Compound  Case  Theory  Remark  EB(Mg 2p3/2) (adsorbate-free surface E_vac = 0, calibrated to one experimental line) [eV]
surface-hydroxylated (0001) α-Al2O3 (areal density of bridging OH = 15.3 nm⁻²)  Mg atom (bonded to 2 C, and to 3 O of the surface) of intact adsorbed Mg(EtCp)2, surface coverage 0.73 nm⁻²  r2SCAN ΔSCF on r2SCAN+rVV10 geometries  its lab check passed, but had no case like this; partly dissociated, with a bond stretched by over 18%; its calibration, in a metal, may not carry over  53.81